Calculated properties

Task: estimate the HSE06 result for Cu₄SnGeS₆ (space group No. 8).
Answer: energy of mixing from Cu2GeS3 and Cu2SnS3 in the Imm2 structure 1.858 meV/atom